Crystal & Symmetry & Case & Method & Remark & Result \\
\hline
Ga2PN & Pmc21 & - & DD-r²SCANH & - & calculated VBM–CBM gap 1.2 eV \\
Rb$_{3}$ReO$_{4}$ & No. 44 & uniaxially strained by +1.2% along [001] & r2SCAN & - & mean atomic volume 22 Å^3/atom \\
YSc$_{4}$Ir$_{5}$ & No. 123 & - & r2SCAN & - & density ρ 11.84 g/cm3; average nearest-neighbor distance 2.795 Å \\
TaIr2Co & Amm2 & on the lattice of MoIr2Co & MACE-MPA-0 (machine-learned potential) & - & incompressibility 398 GPa \\
C6H6N4O2 & P-1 & +3% biaxial strain in the (001) plane & rVV10 & doubtful & m$_{e}$* 3.92 m₀ \\
AuZnGa$_{2}$ & No. 63 & - & r2SCAN & - & lattice constant a 3.925 Å; lattice constant b 8.928 Å; length of lattice vector c 7.936 Å; density ρ 9.597 g/cm3; average nearest-neighbor distance 2.537 Å \\
Pu$_{3}$Si$_{2}$ & No. 127 & - & PET-OMat-S (machine-learned potential) & without LO-TO splitting & highest optical phonon frequency at Γ 352 cm^-1 \\
ordered Cd$_{0.75}$Hg$_{0.25}$Se$_{0.25}$S$_{0.75}$ & No. 1 & - & Stillinger-Weber (force field) & - & arithmetic mean of the Voigt and Reuss shear moduli 34.32 GPa; Young's modulus (Voigt–Reuss–Hill average) 86.48 GPa; ω$_{max}$(Γ) of the simulation cell 368.4 cm^-1; energy relative to the Amm2 ordering -1.148 meV per atom; Hill-averaged Poisson ratio 0.260; longitudinal wave velocity of the polycrystalline aggregate 4.278 km/s \\